DFT results

reaction RuCl₄* + H* → RuCl₃* + HCl* on the Ru(0001) surface by harmonic transition-state theory on optB88-vdW//rev-vdW-DF2 (remark: the same calculation in rev-vdW-DF2 missed its lab check on barriers; probably too high; only an estimate, as no saddle converged) -> log10 of the forward rate constant in s⁻¹ (200 °C, per site at unit coverages) -4.3, log10 of the forward rate constant in s⁻¹ (300 °C, per site at unit coverages) -0.7, log10 of the forward rate constant in s⁻¹ (400 °C, per site at unit coverages) 1.9